Computed values

With r2SCAN+rVV10, we obtain for an O atom (bonded to 3 Ta of the surface) of reacted NO (split into N (on Ta) and O (on Ta)) on bare Ta(110) (coverage 0.81 per nm²) (remark: other products may be lower) a min. O-Ta bond length (to surface) of 1.99 angstrom, a largest O(adsorbate)–Ta(surface) bond distance of 2.08 angstrom and a perpendicular height above the outermost heavy atom of the adsorbate-free substrate of 1.2 angstrom.